Computed values

## Co2TaB4(001) slab (space group Immm, #71), slab thickness = 6.2 Å
DFT-PBEsol results
workfunction: 5.10 eV

## HfZr4Zn (space group P4/mmm), (110) surface, 4.4 Å film
DFT-PBEsol results
workfunction: 3.97 eV

## InCu2Lu2(101) slab (space group P4/mbm, #127), slab thickness = 9.8 Å
DFT-PBEsol results
workfunction: 3.38 eV

## Cd2SrGe2(100) slab (space group I4/mmm, #139), slab thickness = 8.9 Å
DFT-PBEsol results
workfunction: 3.50 eV